DFT results

hydroxylated monoclinic HfO2(-111), with 2.3 terminal OH and 2.3 bridging OH per nm², band of the antisymmetric C-H stretch of CH3 bonded to C (2 modes per cell) at the reacting site after the step O-H* + Ru(EtCp)(dmpd) → O-Ru(EtCp)* + Hdmpd (dmpd = 2,4-dimethylpentadienyl), 1.3 nm² cell; r²SCAN+rVV10 (remark: such values missed their lab check in r2SCAN+rVV10; the product may have lower forms); harmonic wavenumber of the lowest mode in the band: 3084 cm⁻¹; highest harmonic frequency in the band: 3116 cm⁻¹
hydroxylated α-cristobalite SiO2(101) (single silanols, 4.9 OH/nm²), band of the O-H stretch of OH bonded to Al (2 modes per cell) at the reacting site before the step Al-O-H* + HfCl4 → Al-O-HfCl3* + HCl (earlier: AlMe3 monomer binds at O-H and loses Me as CH4, then H2O replaces the grafted group's Me with OH, releasing CH4 (twice)), cell area 1.6 nm²; r²SCAN+rVV10 (remark: such values missed their lab check in r2SCAN+rVV10); harmonic wavenumber of the lowest mode in the band: 3880 cm⁻¹; highest harmonic frequency in the band: 3895 cm⁻¹
bare Ru(0001) surface, band of the bend of CH bonded to two C and Ru (the 6th highest in wavenumber of 7 such; 3 modes per cell) at the reacting site after the step C5H5* → C5H4* + H* (earlier: Cp is adsorbed alone), cell area 1.0 nm²; r²SCAN+rVV10 (remark: such values missed their lab check in r2SCAN+rVV10; the product may have lower forms); harmonic wavenumber of the lowest mode in the band: 749 cm⁻¹; highest harmonic frequency in the band: 793 cm⁻¹
bare Ir(111), band of the Ir-O stretch of O bonded to Ir and Mo (2 modes per cell) at the reacting site before the step MoO2Cl* → MoO2* + Cl* (earlier: MoO2Cl2 dissociates at its bond to Cl), 1.0 nm² cell; r²SCAN+rVV10 (remark: such values missed their lab check in r2SCAN+rVV10); harmonic wavenumber of the lowest mode in the band: 358 cm⁻¹; highest harmonic frequency in the band: 391 cm⁻¹
otherwise hydrogen-covered silicon (110) face, band of the bend of SiH bonded to three Si (4 modes per cell) at the reacting site after the step SnH4(g) → SnH3* + H* (at two bonded surface atoms (bare Si and bare Si)), cell area 1.3 nm²; r²SCAN+rVV10 (remark: the product may have lower forms); harmonic wavenumber of the lowest mode in the band: 612 cm⁻¹; highest harmonic frequency in the band: 642 cm⁻¹; ω_harm for an E-field along the surface normal: 639 cm⁻¹; IR frequency in the harmonic approximation, with the E-field along the surface: 630 cm⁻¹
hydroxylated α-Al2O3(0001) with a bridging OH density of 15.3 nm⁻², band of the rock of CH3 bonded to Al (mixed with the bend of OH bonded to two Al; antisymmetric Al-C stretch of CH3 bonded to Al; the 3rd highest in wavenumber of 3 such; 7 modes per cell) at the reacting site after the step O-SiMe3* + Al2Me6 → O-Al2Me5* + SiMe4 (earlier: SiMe3(NMe2) binds at O-H and loses NMe2 as HNMe2), cell area 1.4 nm²; r²SCAN+rVV10 (remark: such values missed their lab check in r2SCAN+rVV10; the product may have lower forms; less sure, as it couples to atoms that were held); harmonic wavenumber of the lowest mode in the band: 559 cm⁻¹; highest harmonic frequency in the band: 657 cm⁻¹
AlN(10-10), with one NH2 on each top Al and one H on each top N, band of the rock of CH3 bonded to N (mixed with the rock of CH3 bonded to C; the lower in wavenumber of 2 such; 4 modes per cell) at the reacting site after the step N-H* + Hf(NEtMe)4 → N-Hf(NEtMe)3* + HNEtMe, 0.9 nm² cell; r²SCAN+rVV10 (remark: noisy force constants; the product may have lower forms); harmonic wavenumber of the lowest mode in the band: 1097 cm⁻¹; highest harmonic frequency in the band: 1131 cm⁻¹
bare Mo(110), band of the C-H stretch of CH3 bonded to N (the higher in wavenumber of 2 such; 2 modes per cell) at the reacting site before the step NMe2* → MeN=CH2* + H* (earlier: NMe2 is adsorbed alone), 1.1 nm² cell; r²SCAN+rVV10 (remark: such values missed their lab check in r2SCAN+rVV10); harmonic wavenumber of the lowest mode in the band: 2976 cm⁻¹; highest harmonic frequency in the band: 2980 cm⁻¹
β-Si3N4(0001) with 6.0 NH2 and 6.0 NH per nm², band of the umbrella of CH3 bonded to N (2 modes per cell) at the reacting site after the step N-H* + Mo(NtBu)2(NMe2)2 → N-Mo(NtBu)2(NMe2)* + HNMe2, 1.5 nm² cell; r²SCAN+rVV10 (remark: such values missed their lab check in r2SCAN+rVV10; the product may have lower forms); harmonic wavenumber of the lowest mode in the band: 1417 cm⁻¹; highest harmonic frequency in the band: 1441 cm⁻¹